DFT results

[DFT (PBEsol)] Hf5Zr [P-6m2], (11-20) surface, 4.7 Å film: N(E) within ~0.2 eV of EF = 1.187 states/eV per atom
[r2SCAN meta-GGA] (100)-oriented orthorhombic WNbO4 surface [Cmmm], 7.0 Å film: N(E) within ~0.2 eV of EF = 0.698 states/eV per atom
[WC] tetragonal AlNiPdMn [P4mm]: N(E) within ~0.2 eV of EF = 0.525 states/eV per atom, average Fermi velocity = 5.065 10⁵ m/s, spin polarization near the Fermi level = -27.41 %, maximum atom-resolved spin moment = 3.883 Bohr magnetons
[PBE+D3(BJ)] (110)-oriented tetragonal K3Cs surface [P4/mmm], 15.1 Å film (remark: doubtful): N(E) within ~0.2 eV of EF = 0.873 states/eV per atom